Simulation summary

1. GaBi₂₅O₃₉ (#1), Cl_O center, site 1a at 0.16 1.0 0.71, in the growth that favours it most: r2SCAN with HSE06 band edges E_f(q = +1, E_F = E_VBM) -0.70 eV, E_f(q = 0, E_F = E_VBM) 2.39 eV, E_f(q = -1, E_F = E_VBM) 4.99 eV
2. ordered CdSe₀.₂₅S₀.₇₅ (#31), Fe_Cd center, site 4b at 0.24 0.66 0.98: r2SCAN+rVV10 with HSE06 band edges photoluminescence linewidth at 300 K for recombination of a valence-band hole with the defect in charge state 0 0.28 eV
3. BiMgSr₂Sb (#36), Fe_Mg center: r2SCAN+rVV10 with HSE06 band edges number of unpaired electrons in the +1 charge state 5, number of unpaired electrons in the 0 charge state 4, number of unpaired electrons in the -1 charge state 3
4. SrBa₃Sb₂O₉ (#2), K_Ba center, site 2i at 0.36 0.68 0.6: HSE06 (remark: further charges may be stable) donor level (1+/0) above E_v 0.48 eV, donor level (1+/0) below E_c 4.64 eV, acceptor level (0/1-) above E_v 0.73 eV, acceptor level (0/1-) below E_c 4.40 eV
5. (100) Pt₂HfCa surface (#123), terminated by a half-occupied layer of Pt over CaHf: r²SCAN surface formation energy 1.44 J m⁻²
6. Sc₂Se₃ (#12), O_Se center, site 4i at 0.26 0 0.75, in the growth that favours it most: r2SCAN with HSE06 band edges E_f(q = 0, E_F = E_VBM) 0.83 eV
7. wurtzite ZnO, nearest-neighbor Ga_Zn–Cu_Zn pair: HSE06 pair binding energy for Fermi level at the valence band maximum (isolated defects minus complex) -0.11 eV, pair binding energy for Fermi level in the middle of the gap (isolated defects minus complex) 0.08 eV, pair binding energy for Fermi level at the conduction band minimum (isolated defects minus complex) 0.33 eV, pair binding energy for neutral pair from neutral constituents (isolated defects minus complex) 0.33 eV
8. α-Al₂O₃ (#167), nearest-neighbor Vac_Al–C_Al pair: HSE06 (remark: shallow levels aren't counted) most positive stable charge state 3 e
9. (100) ZnPt₃Ni₂ surface (#123), terminated by Ni₂Zn over 3 Pt and, on the other side, terminated by 3 Pt over Ni₂Zn: r²SCAN average surface energy of the two slab faces 2.10 J m⁻², average isotropic surface stress (positive = tensile) 0.9 N/m
10. zinc-blende Ge₀.₅Si₀.₅, In_Si center, in the growth that favours it most: r2SCAN with HSE06 band edges E_f(q = 0, E_F = E_VBM) 1.14 eV, E_f(q = -1, E_F = E_VBM) 1.30 eV
11. K2AgAs3Se6 (P21/c), N on Se's site, site 4e at 0.22 0.09 0.92: r2SCAN+rVV10 with HSE06 band edges number of unpaired electrons in the 0 charge state 1, number of unpaired electrons in the -1 charge state 0.00
12. (010) MnP₄ surface (#9), terminated by 2 P over P, from the bulk band edges: HSE06 EA 3.96 eV